Calculated properties

formula & functional & remark & adiabatic IE with rearrangement upon ionization [eV] \\
\hline
gaseous CH3S(O)CH2 & ωB97M-V//ωB97X-D3(BJ) & not checked against measurements & 7.17 \\